{"compound": "BaTiO3(11-20) (R3m) contacted by Ti3AlN(110) (Pm-3m)", "method": "r2SCAN+rVV10 with HSE06 band edges", "remark": "this method failed a lab check: a barrier's change between two metals on one substrate", "electron barrier [eV]": 0.288, "hole barrier [eV]": 3.38}
{"compound": "LaTaO4(100) (P2_1/c) deposited on CuGaSe2(110) (I-42d)", "method": "r2SCAN+rVV10 with HSE06 band edges", "valence offset (film less substrate) [eV]": -3.10, "conduction offset (film less substrate) [eV]": 0.535}